First-principles data

* S3Sb4Se3 (space group P21/m), (103) slab, top layer Se, then S (out of SbS2), SbSe, 2 Sb, SbS (out of SbS2) and Se, from the bulk band edges: HSE06 electron affinity 4.22 eV